I4/mmm Ca4P2O(001)/Pnma Ca2Sn(100) interface by r2SCAN+rVV10 with HSE06 band edges → valence band step from the substrate to the film -1.28 eV, conduction band step from the substrate to the film 0.38 eV